Simulation summary

According to HSE06+D3, monoclinic TeSe2 in C2, No. 5 (-1.6% uniaxial strain along [010]) has a lowest q = 0 optical phonon frequency ν_opt (minus sign if imaginary) of 97.30 cm-1. At the PET-MAD-S 1.6 (machine-learned potential) level, trigonal In6PAs4Sb in P3m1, No. 156 shows a lowest q = 0 optical phonon frequency ν_opt (minus sign if imaginary) of 26.75 cm-1. At the r2SCAN level, monoclinic CsSbO2 in C2/c, No. 15 shows a lowest q = 0 optical phonon frequency ν_opt (minus sign if imaginary) of 48.69 cm-1, a mean κ_lat (T = 300 K) of 1.430 W/mK and a direction-averaged lattice contribution to the thermal conductivity at room temperature with every element isotopically pure of 1.431 W/mK. According to SevenNet-0 (machine-learned potential), cubic W3Hg in Pm-3n, No. 223 (on the lattice of Ta3Hg) has a lowest q = 0 optical phonon frequency ν_opt (minus sign if imaginary) of -81.76 cm-1. According to PBEsol, trigonal Hf3WAl2 in P-3m1, No. 164 has a lowest q = 0 optical phonon frequency ν_opt (minus sign if imaginary) of 88.97 cm-1. According to PBEsol, YSc5WO12 in P1 (+2% biaxial strain in the (001) plane, other dimensions held) has a lowest q = 0 optical phonon frequency ν_opt (minus sign if imaginary) of 113.4 cm-1, a one-third of the trace of the high-frequency dielectric tensor of 5.144 and a static refractive index n(0) averaged over directions of 2.268. At the r2SCAN level, tetragonal ordered MgSe0.5Te0.5 in I-42d, No. 122 (+2.4% biaxial strain in the (001) plane, other dimensions held) shows a lowest q = 0 optical phonon frequency ν_opt (minus sign if imaginary) of 72.75 cm-1, a one-third of the trace of the high-frequency dielectric tensor of 4.656, a static refractive index n(0) averaged over directions of 2.158 and a signed birefringence (nε − nω) of -0.004. According to MACE-MPA-0+D3(BJ) (machine-learned potential), tetragonal RbNa2SbO4 in I-42m, No. 121 has a lowest q = 0 optical phonon frequency ν_opt (minus sign if imaginary) of 98.09 cm-1. According to PBEsol, Cd2Mg3S2Te3 in R3m (-1% biaxial strain in the (0001) plane) has a lowest q = 0 optical phonon frequency ν_opt (minus sign if imaginary) of 20.66 cm-1. At the B3LYP level, tetragonal NaLiTeO4 in I-4, No. 82 (+2.4% uniaxial strain along [110]) shows a lowest q = 0 optical phonon frequency ν_opt (minus sign if imaginary) of 143.6 cm-1. According to HSE06, ZnY2F8 in C2/m has a lowest q = 0 optical phonon frequency ν_opt (minus sign if imaginary) of 100.4 cm-1. According to HISS, SrMgPd2Zn2 in P-3m1 has a lowest q = 0 optical phonon frequency ν_opt (minus sign if imaginary) of 53.31 cm-1. According to LDA, monoclinic ordered GaI0.5Br0.5 in C2/m, No. 12 has a lowest q = 0 optical phonon frequency ν_opt (minus sign if imaginary) of -36.68 cm-1. At the r2SCAN level, monoclinic Cs2Li2Cd2Te3Se in C2, No. 5 shows a lowest q = 0 optical phonon frequency ν_opt (minus sign if imaginary) of 40.27 cm-1, a one-third of the trace of the high-frequency dielectric tensor of 5.103 and a static refractive index n(0) averaged over directions of 2.259. At the PET-OMat-S (machine-learned potential) level, cubic CuNiP in F-43m, No. 216 shows a lowest q = 0 optical phonon frequency ν_opt (minus sign if imaginary) of 182.2 cm-1. At the PET-MAD-S 1.6 (machine-learned potential) level, Mo3Ru2Cu3 in Amm2 shows a lowest q = 0 optical phonon frequency ν_opt (minus sign if imaginary) of 16.47 cm-1. According to r2SCAN, orthorhombic bismuth niobate in Cmc21, No. 36 (+2.25% uniaxial strain along [010], other dimensions held) has a lowest q = 0 optical phonon frequency ν_opt (minus sign if imaginary) of -123.0 cm-1, a one-third of the trace of the high-frequency dielectric tensor of 5.837 and a static refractive index n(0) averaged over directions of 2.416. According to PET-OMat-S (machine-learned potential), tetragonal europium dicarbide in I4/mmm, No. 139 (+2% biaxial strain in the (001) plane) has a lowest q = 0 optical phonon frequency ν_opt (minus sign if imaginary) of 204.7 cm-1. According to SevenNet-l3i5 (machine-learned potential), trigonal palladium ditelluride in P-3m1, No. 164 has a lowest q = 0 optical phonon frequency ν_opt (minus sign if imaginary) of 71.78 cm-1. According to r2SCAN, LaLuV2O8 in I-4m2 (+0.5% biaxial strain in the (001) plane) has a lowest q = 0 optical phonon frequency ν_opt (minus sign if imaginary) of 84.74 cm-1, a one-third of the trace of the high-frequency dielectric tensor of 4.015, a static refractive index n(0) averaged over directions of 2.004 and a signed birefringence (nε − nω) of 0.194. According to MACE-MPA-0 (machine-learned potential), InAl3P3Sb in P3m1 (on the lattice of GaAl3P3Sb) has a lowest q = 0 optical phonon frequency ν_opt (minus sign if imaginary) of 43.63 cm-1. At the PBEsol level, monoclinic Li2SnGeSe3S in Cm, No. 8 (-0.8% biaxial strain in the (100) plane) shows a lowest q = 0 optical phonon frequency ν_opt (minus sign if imaginary) of 49.97 cm-1, a one-third of the trace of the high-frequency dielectric tensor of 9.367 and a static refractive index n(0) averaged over directions of 3.061. At the PBEsol level, tetragonal Ga4BP5 in I-4, No. 82 shows a lowest q = 0 optical phonon frequency ν_opt (minus sign if imaginary) of 123.7 cm-1, a one-third of the trace of the high-frequency dielectric tensor of 11.03, a mean κ_lat (T = 300 K) of 38.27 W/mK, a κL perpendicular to c at room temperature of 38.57 W/mK, a c-axis component of the lattice thermal conductivity tensor at room temperature of 37.68 W/mK and a direction-averaged lattice contribution to the thermal conductivity at room temperature with every element isotopically pure of 39.89 W/mK. According to PBEsol, cubic V3W5 in Im-3m, No. 229 (+1.5% biaxial strain in the (110) plane) has a lowest q = 0 optical phonon frequency ν_opt (minus sign if imaginary) of 144.7 cm-1.